Simulation summary

We ran HSE06+D3 on tetragonal Ag₂MgSnTe₄ (I4̄) and found that its magnetic moment is 0.00 μ_B/atom.

When cubic LiMgGe (F4̄3m) is calculated with r2SCAN, the magnetic moment is 0.00 μ_B/atom.

We ran r2SCAN on orthorhombic W₃NiB₃ (Cmcm) and found that its magnetic moment is 0.00 μ_B/atom.

We ran r2SCAN on orthorhombic HfZrN (Pmn2₁) and found that its magnetic moment is 0.00 μ_B/atom.

When orthorhombic CaV₂O₅ (Pmmn) is calculated with r2SCAN, the magnetic moment is 0.00 μ_B/atom.

When monoclinic CaAl₂O₄ (P2₁) is calculated with r2SCAN+rVV10, the magnetic moment is 0.00 μ_B/atom.

When orthorhombic Sc₅In₂O₂ (Imma) is calculated with r2SCAN (remark: the magnetic order is undecided), the magnetic moment is 0.06 μ_B/atom.

We ran r2SCAN on Y2Cu2In (P4/mbm) and found that its magnetic moment is 0.00 μ_B/atom.

When fergusonite YNbO4 (C2/c) is calculated with r2SCAN, the magnetic moment is 0.00 μ_B/atom.

When tetragonal SrLa₂Te₄ (I4̄2d) is calculated with r2SCAN, the magnetic moment is 0.00 μ_B/atom.

When triclinic AuIn₃O₆ (P1̄) is calculated with r2SCAN+rVV10, the magnetic moment is 0.00 μ_B/atom.

When orthorhombic V₃TcB₄ (Pmm2) is calculated with r2SCAN, the magnetic moment is 0.00 μ_B/atom.